## ScIn2YN4 (P3m1), -3% equibiaxial strain in (11-20)
MACE-MPA-0+D3(BJ) (machine-learned potential) results
energy relative to the unstrained cell: 10.55 meV/atom
mean in-plane stress, positive in tension: -3.321 GPa

## AuI (P42/ncm), +1.5% equibiaxial strain in (001)
DFT (LDA) results
energy relative to the unstrained cell: 1.659 meV/atom
mean in-plane stress, positive in tension: 0.594 GPa

## CsCl-type RuSi (Pm-3m), +1.2% shear strain between [001] and [110]
DFT (PBE) results
remark: without LO-TO splitting
top optical phonon: 235 cm⁻¹

## wurtzite BP, +1% equibiaxial strain in (0001)
DFT (PBE) results
static permittivity: 9.2
measured: unstrained BP (phase not stated): static permittivity = 11 (zero frequency)